| compound | space group | case | theory | remark | result |
|---|---|---|---|---|---|
| uncovered amorphous Al2O3 surface | - | one impact of a neutral 15 eV Ar atom, perpendicular incidence, aimed at a spot 0.1 Å from the uppermost Al, trajectory missing an Al 0.5 Å below the top by 0.10 Å and an O at the top by 1.69 Å, substrate temperature 0 K | r2SCAN molecular dynamics | one trajectory, not a mean; a learned potential made the glass | maximum depth d_max of Ar below the topmost host atom (negative above it) -0.83 angstrom; nearest approach of the impinging particle to any aluminum atom 1.59 angstrom; nearest approach of the impinging particle to any oxygen atom 2.14 angstrom |
| ordered Hf0.5Zr0.5O2 | Pc, No. 7 | Al(Zr)–Sc(Hf) complex, polar orthorhombic phase, Hf and Zr in alternate (001) planes, charge -1, spin 1/2, about C1 symmetry, nucleus: Zr with 7 O at 2.01 to 2.41 Å, 2.41 Å from the atom with the most spin | r2SCAN on HSE06 geometries | this charge is never the stable one; the isotropic part is numerically unsure by about 3 MHz; the isotropic part lacks core polarization; in a test radical the isotropic part was over 25% off the all-electron value | isotropic ⁹¹Zr HFCC 6.93 MHz |
| (O2)_i in a-InGaO (In:Ga = 1:5) | - | charge -2, as a peroxide ion, with O bonded to Ga at 2.01 Å, Ga at 2.01 Å, and O bonded to Ga at 1.96 Å, Ga at 2.08 Å | r2SCAN | a learned potential made the glass | bond length d(O-O) 1.476 angstrom; highest local vibrational mode frequency of the defect (harmonic, frozen host) 857 1/cm; mean atoms-in-molecules (AIM) charge of that oxygen -0.71 e |
| amorphous Ga-Zn-O with Ga:Zn = 1:1 | - | Ga atom (bonded to 4 O; 3.01 Å from the defect) at interstitial H (charge -1; as a hydroxyl; nearest metals Zn at 2.4 Å, Ga at 2.5 Å, Ga at 2.6 Å, Zn at 2.7 Å and Ga at 3.0 Å) | LAK on r2SCAN geometries | such values missed their lab check; a learned potential made the glass; metals trap two of the electrons; includes a lasting rearrangement of the glass | quadrupole interaction constant C_Q of the ⁷¹Ga nucleus -20.9 MHz |
| hydroxylated monoclinic HfO2(-111) with terminal and bridging OH densities of 2.3 and 2.3 nm⁻² respectively | - | band of the Hf-O stretch of O bonded to Hf and Ta (mixed with the antisymmetric Hf-O stretch of O bonded to three Hf and Ta; one mode per cell) at the reacting site after the step O-H* + TaCl5 → O-TaCl4* + HCl, A_cell = 1.3 nm² | PBEsol | not checked against measurements; the product may have lower forms; rough, from few k-points | IR intensity per cell summed over both in-plane directions 190 km/mol |
| amorphous In-Zn-O with In:Zn = 2:1 | - | O atom (bonded to 3 In; 3.39 Å from the defect) at an O vacancy holding two H (charge +2; as one H on metal and a hydroxyl; the missing O was bonded to 4 In; nearest metals In at 1.9 Å, In at 2.4 Å, In at 2.5 Å, In at 2.9 Å and Zn at 3.5 Å) | r2SCAN | such values missed their lab check; a learned potential made the glass | oxygen-17 quadrupolar coupling C_Q 5.48 MHz; asymmetry η_Q of the quadrupole coupling tensor 0.41 |
| monoclinic gallium(III) oxide | - | N(O)–H(i) complex, O site with 3 Ga ligands, mean bond length 1.91 Å, net spin moment 1 μB when the charge is +3 and 0 μB when it is +2, metastable geometry at charge +2 | DD-r2SCAN + one-dimensional multiphonon theory with HSE06 coupling | the pair isn't bound at some charges; other routes probably dominate; depends on where the coupling is taken; such values missed their lab check badly, and real capture can be far faster | direct multiphonon-emission cross section for conduction-band electron capture at 300 K, q = +3 8.6e-19 cm² |
| a single Mn adatom at a close-packed step of Al(100) | - | - | r2SCAN+rVV10 | this method missed its lab check on metal adatoms; one such structure, met by chance | E_ad from the free atom, after surface incorporation or rearrangement -3.261 eV |
| gaseous Ni(OH)(dmap) | - | name: (1-dimethylamino-2-propoxo)(hydroxo)nickel | ωB97M-V//ωB97X-D3(BJ) | spin-contaminated | oxygen 2p content of the orbital vacated by vertical electron removal 32 %; nickel 3d content of the orbital vacated by vertical electron removal 26 %; nitrogen 2p content of the orbital vacated by vertical electron removal 23 %; nickel 4s content of the orbital vacated by vertical electron removal 5 %; hydrogen 1s content of the orbital vacated by vertical electron removal 5 %; rms radius of the orbital vacated by ionization without geometry relaxation 1.8 angstrom |
| Si–N bond-breaking step in the wet etching of SiCN (modeled by the Si(CH3)3-NHSiH3 cluster) by aqueous HF with H3PO4 | - | explicit solvation by 3 extra waters, 1 molar etchant in preassociated form, direct channel, not via an adduct | ωB97M-V/SMD//B3LYP-D4 | this method missed its lab check; a lower path may exist; ωB97M-V's Si-N barriers are far below those from measured etch rates | gas-phase electronic contribution to the activation free energy at 25 °C 49.8 kJ mol⁻¹; solvation contribution to the Gibbs free energy of activation (implicit solvent, 25 °C) -85.2 kJ mol⁻¹; ZPE part of the Gibbs barrier (25 °C) 14.3 kJ mol⁻¹; thermal enthalpy contribution to the Gibbs free energy of activation at 25 °C -1.1 kJ mol⁻¹; −TΔS contribution to ΔG‡ at 25 °C 56.2 kJ mol⁻¹ |
| a-InGaZnO (In:Ga:Zn = 1:3:2) | - | O atom (bonded to 2 Ga and 1 Zn; 3.27 Å from the defect) at an O vacancy holding one H (charge +1; as H on metal; the missing O was bonded to 2 Ga and 1 Zn; nearest metals Ga at 1.8 Å, Zn at 2.0 Å, Ga at 2.8 Å, Zn at 3.3 Å and Ga at 3.5 Å) | LAK on r2SCAN geometries | such values missed their lab check; a learned potential made the glass; includes a lasting rearrangement of the glass | oxygen-17 quadrupolar coupling C_Q 5.52 MHz |
| reaction Co(acac)2(g) + 5 SiH2Cl2(g) → CoSi2(s) + 3 SiCl2(g) + 3 C2H2(g) + 4 CO(g) + 7 H2(g) + 4 HCl(g) | - | acac: acetylacetonate | RPBE//rev-vdW-DF2 | this method missed its lab check, putting depositions too far uphill | reaction energy (electronic) 17.05 eV; Gibbs free energy of reaction at 200 °C and 1 bar partial pressure of each gas 5.23 eV; Gibbs free energy of reaction at 300 °C and 1 bar partial pressure of each gas 3.12 eV; Gibbs free energy of reaction at 400 °C and 1 bar partial pressure of each gas 1.01 eV |
| HfSiO4 | I41/amd | vacancy of Hf next to a vacancy of O, charge 0, atom: Hf with 7 O at 1.97 to 2.22 Å, 3.7 Å from the defect | PBEsol ΔSCF on r2SCAN geometries | such values missed their lab check, which had only other elements; the frozen core may make Hf's shifts 10 to 20% too large | binding-energy shift of the Hf 4f photoemission peak from its position in the defect-free material -0.30 eV |
| zinc-blende indium(III) phosphide | - | P(In)–P(In) complex, charge 0, atom: P with 3 In at 2.52 to 2.53 Å, 2.2 Å from the defect | PBEsol ΔSCF on r2SCAN geometries | such values missed their lab check, which had only other elements; one k-point can split like atoms by about 0.3 eV | binding-energy shift of the P 2p photoemission peak from its position in the defect-free material -0.52 eV |
| Ru(0001) surface step N2H4(a) → NH2NH(a) + H(a) (1.9 MeCp/nm² preadsorbed) | - | lateral cell area: 1.59 nm² | rev-vdW-DF2 | this method missed its lab check on clean surfaces' barriers; any barrier to entering the layer is left out | apparent activation energy relative to the gas-phase reactant -0.48 eV |
| a free-standing (110) film of 6 cation layers cut from rutile (P42/mnm) SnO2 | - | 2×1 cell, bare, doped with 1 Zn for Sn and 1 O vacancy per 43 Å² cell, dopants in the outermost cation layer | r2SCAN+rVV10 | not checked against measurements | mean doping-induced bond-vector change in cation layer 1 from the dopant-side face 0.38 angstrom; mean doping-induced bond-vector change in cation layer 2 from the dopant-side face 0.08 angstrom; mean doping-induced bond-vector change in cation layer 3 from the dopant-side face 0.03 angstrom; mean doping-induced bond-vector change in cation layer 4 from the dopant-side face 0.02 angstrom; mean doping-induced bond-vector change in cation layer 5 from the dopant-side face 0.01 angstrom; mean doping-induced bond-vector change in cation layer 6 from the dopant-side face 0.01 angstrom |
| AlN(10-10) surface terminated by one NH2 per top-layer Al and one H per top-layer N | - | reaction N-H* + AlHMe2 → N-AlMe2* + H2 (first ligand exchange), lateral cell area of 0.93 nm² | rev-vdW-DF2//r2SCAN+rVV10 | r2SCAN+rVV10 missed its lab check on barriers | activation barrier from the adsorbed state 0.79 eV; transition-state energy relative to the separated reactants -0.72 eV; reverse barrier from an intermediate 0.18 eV |
| HF/GeO2(110) (rutile, 2.8 molecules nm⁻² adsorbed on the clean surface) | - | A = 1.07 nm² per surface cell | r2SCAN+rVV10 | from a provisional projection; sensitive to the slab's thickness | mean F-Ge ICOHP for added F bonded to 1 Ge -6.78 eV; average F–Ge ICOBI of added F atoms coordinated to 1 Ge 0.56 |
| the gas-phase protolysis Ru(CH3)Cp(CO)2 + HCOOH → Ru(HCOO)Cp(CO)2 + CH4 | - | - | PBE0-D3(BJ)//ωB97X-D3(BJ) | the same calculation in ωB97M-V missed its lab check on activation energies; one step's saddle wasn't found in DFT | singlet TS enthalpy at 298 K with respect to the isolated reactants (step 1 of 2) 104.8 kJ mol⁻¹ |
| amorphous In-Zn oxide (In:Zn = 1:3) | - | H atom (neighbours In at 1.76 Å (which has 4 O); nearest O at 2.56 and 2.76 Å) at interstitial H (charge -1; as H on metal; nearest metals In at 1.8 Å, Zn at 2.5 Å, Zn at 2.6 Å, Zn at 2.7 Å and Zn at 3.2 Å) | r2SCAN | such values missed their lab check, which had only other elements; a learned potential made the glass; usually not the lowest form at this charge | C_Q(²H) 0.055 MHz; asymmetry η_Q of the quadrupole coupling tensor 0.12 |
| In on Hf's site near the interface of amorphous HfO2 on amorphous InGaZnO4 | - | 0.4 Å into the amorphous HfO2 from interface 1, at a site bonded to 6 O, Fermi level at the VBM of amorphous InGaZnO4, against tetragonal In and hcp Hf | HISS | one site in one model; includes a wider rearrangement of the stack; not converged with the cell's size; a hybrid's energy for a metal is a doubtful reference; not checked against measurements | E_f (q = +1) 5.42 eV |
| amorphous In-Zn-O with In:Zn = 1:1 | - | 10 non-hydroxyl O atoms (those within 4 Å of the defect) at interstitial H (charge -1; as a hydroxyl; nearest metals Zn at 2.5 Å, Zn at 2.6 Å, Zn at 2.7 Å, In at 2.9 Å and Zn at 3.2 Å) | r2SCAN | not checked against measurements; a learned potential made the glass; it may ionize in a larger cell; metals trap two of the electrons, and in HSE06 such forms are almost never as stable as charge +1; without the cell's charged background, about 0.2 eV higher per unit of positive charge | mean initial-state O 1s core-level shift (CLS) in binding energy vs. the same atoms without the defect -0.05 eV |
| hexafluorobutadiene adsorbed on bare hexagonal La2O3(0001) | - | molecular adsorbate, areal density 0.83 nm⁻² | HSE06-D3//r2SCAN+rVV10 | not checked against measurements; at best metastable, as a reacted form is lower in r2SCAN+rVV10 | ΔE_ads (negative means binding) -1.92 eV |
| aqueous cleavage of the Si-C bond of SiF3-C6H5 (a cluster model of a low-k film, as made or after a plasma) by water | - | microsolvated by 3 additional waters, in pure water, associative channel | ωB97M-V/SMD//B3LYP-D4 | this method missed its lab check | maximum Gibbs energy rise from the reactants or any minimum to a later transition state at 25 °C 121.4 kJ mol⁻¹; log₁₀(k_TST/s⁻¹) per bond (pure H₂O, 25 °C) -8.5 |